- GeSc2S4 in Cmme: WC (remark: doubtful: it includes the strain energy of another functional's geometry) configurational energy (I4̄m2 ordering taken as zero) 5.933 meV atom⁻¹
- CsLiCdSe2 in Cm: vdW-DF3-opt2 (remark: doubtful: it includes the strain energy of another functional's geometry) configurational energy (I4̄m2 ordering taken as zero) 20.47 meV atom⁻¹